First-principles data

Crystal & Space group & Case & Method & V/N [A^3/atom] \\
\hline
Mg2AuGaSe4 & I-42m & at 4 GPa & MN15 & 23.8 \\
hexagonal ordered BaZnSi$_{0.5}$Sn$_{0.5}$ & P$\bar{6}$m2 & - & PBEsol+D3 & 27.7 \\